formula, symmetry, system, experimental value, theory, remark, result
In3GaPSb3, "P1, #1", "Si(P) center, substitution level 1/4", -, r²SCAN+D3(BJ), doubtful: it includes the strain energy of another functional's geometry, substitution energy E_sub 1.3 eV
La2Lu2Te2SeS, "P2/m, #10", -, -, PET-OMAD-S (machine-learned potential), -, bulk modulus B0 60 GPa
Cr3Al4, "I4/mmm, #139", -, -, HSE06, -, calculated E_gap 0.0 eV
Tl2MoO4, C2, "V substituting for Mo, 1 in 4", -, WC, doubtful: it includes the strain energy of another functional's geometry, substitution energy E_sub 0.2 eV
La3FeAl3Si2, "P31m, #157", -, -, optB86b-vdW, -, N(E) within ~0.4 eV of EF 0.593 states/eV per atom
TaW, "P-1, #2", "(100)-oriented surface, 10.5 Å slab", -, LDA, -, N(E) within ~0.2 eV of EF 0.937 states/eV per atom
MgCd2HgTe4, "R3m, #160", -, -, r²SCAN, -, electron band mass 0.07 m_e
stannite CZGS, "I-42m, #121", "copper-site vanadium, substitution level 1/10", -, PBEsol, "doubtful: the moment doesn't fit the electron count, so bands are partly filled on this k-mesh", total magnetic moment per cell 0.988 μB; highest spin magnetic moment among all atomic sites 0.877 μB
La2PbI2, R-3m, "sheet, 1 layer", -, r²SCAN+D3(BJ), -, formation enthalpy -1.5 eV per atom
Cs4Au2Cu2TeSe2S, "P1, #1", -, -, r²SCAN, -, Debye temperature from elastic wave velocities 105.8 K
NiAs-type aluminum arsenide, -, "Hf(Al) center, substitution level 1/18", -, PBEsol, -, substitution energy E_sub -1.2 eV
Sn7Si5, "Pm, #6", "Va(Sn)[0] center (site 7 of 7), 24-atom supercell, Si-rich conditions", -, PBEsol, doubtful, E_f 2.6 eV
Ga2SeTe2, "Cc, #9", "P(Se) center, substitution level 1/6", -, LDA, doubtful: it includes the strain energy of another functional's geometry, substitution energy E_sub 1.7 eV
scandium triiodide (ScI3), -, two-dimensional crystal, -, r²SCAN+D3(BJ)-ATM, -, electron affinity χ 4.0 eV
CaPtGa2, -, "(010) slab, approx. thickness 10 Å, Ba instead of the outermost Ca", -, PBEsol, -, mean NN distance 2.687 Å; out-of-plane distance between the outermost atoms 9.513 Å; separation between a replacement atom and the closest atom in the rest of the thin film 3.266 Å
NaMn3O6, C2/m, "(010) surface, 8.4 Å film", -, PBEsol, -, highest spin magnetic moment among all atomic sites 3.128 μB
Pd6NiAg, "P4/mmm, #123", -, -, PBEsol+DMFT, -, maximum long-time d-shell magnetic moment in the paramagnetic phase 0.866 μB; largest unscreened (instantaneous) d-shell local moment 1.051 μB
alpha-rhombohedral boron, -, "Be(B) center (6-fold site), substitution level 1/48", "B (β-rhombohedral, R-3m): band gap = 1.56 eV (from band scheme based on experiment)", HSE06, -, calculated largest spacing between adjacent energy levels near the Fermi level 1.048 eV; calculated energy separation between the highest filled and lowest empty states 0.519 eV; total magnetic moment per cell 1 μB; highest spin magnetic moment among all atomic sites 0.251 μB
AuCuIn, "I4mm, #107", -, -, HSE06, -, N(E) within ~0.4 eV of EF 0.243 states/eV per atom
In2GaAlAs4, Amm2, -, -, LAK, -, calculated E_gap 1.0 eV
Rh2PdSi2, "P4/mbm, #127", "C(i)[0] center, supercell size: 30 atoms, reference: pure elements", -, LDA, doubtful: it includes the strain energy of another functional's geometry, E_f 3.1 eV
SrY3Zn4, "P4/mmm, #123", "Va(Y)[0] center (site 2 of 3), 32 atoms per supercell", -, HSE06, -, N(E) within ~0.4 eV of EF 0.599 states/eV per atom
NiIn2Te4, "I-4, #82", "I(Te) center, substitution level 1/20", -, r²SCAN, "doubtful: the cells may be in different spin or electronic states, so their differences needn't come from the stated change", ⟨dNN⟩ at the dopant site 2.698 Å
CrSnO4, "I-4m2, #119", -, -, MACE-MPA-0 (machine-learned potential), -, volume 13 Å³ per atom